| formula | case | method | remark | result |
|---|---|---|---|---|
| bare (110) face of In0.5Ga0.5As | Ru atom (bonded to 4 O, and to As of the surface) of intact adsorbed RuO4, coverage = 0.69/nm2 | PBEsol ΔSCF on r²SCAN+rVV10 geometries | not checked against measurements; the alloy is an ordered stand-in; a bond of the surface opens; less sure, as electrons probably drifted into a level that the hole pulls down; less sure for a transition metal in a compound | ΔE_B(Ru 3d5/2) relative to Ru bound to 4 O in RuO4(g) -6.88 eV |
| bare Mo(110) surface | Ru atom (bonded to 5 O, and to 2 Mo of the surface) of intact adsorbed Ru(acac)3, coverage = 0.65/nm2 | RPBE ΔSCF on r²SCAN+rVV10 geometries | not checked against measurements; partly dissociated, with a bond stretched by over 18%; at best metastable, as a reacted form is lower; less sure for a transition metal in a compound | core-level Ru 3d5/2 binding-energy shift (relative to Ru bonded to 10 C in gaseous RuCp2, after adding the adsorbate-free surface's work function) -0.99 eV |